When Ca<sub>3</sub>RuO<sub>6</sub> (R-3) is calculated with DFT-r2SCAN, the elastic constant (C11) is 193 GPa, the elastic constant (C12) is 78.7 GPa, the elastic constant (C13) is 87.7 GPa, the elastic constant (C33) is 148 GPa, the elastic constant (C44) is 40.4 GPa and the elastic constant (C14) is 1.7 GPa. We ran DFT-r2SCAN on Ca<sub>2</sub>Mg<sub>2</sub>Zn (Cmc2<sub>1</sub>) and found that its elastic constant (C11) is 47.3 GPa, its elastic constant (C12) is 30.4 GPa, its elastic constant (C13) is 29.3 GPa, its elastic constant (C22) is 34.9 GPa, its elastic constant (C23) is 18.9 GPa and its elastic constant (C33) is 46.1 GPa. When Tl<sub>2</sub>PbHfS<sub>4</sub> (C2/c) is calculated with r²SCAN+rVV10, the elastic constant (C46) is 10.9 GPa. We ran DFT-r2SCAN on Y<sub>2</sub>Au<sub>4</sub>GaAl<sub>3</sub> (P-4m2) and found that its elastic constant (C11) is 161 GPa, its elastic constant (C12) is 72.6 GPa, its elastic constant (C13) is 96.1 GPa, its elastic constant (C33) is 161 GPa, its elastic constant (C44) is 43.1 GPa and its elastic constant (C66) is 31.2 GPa.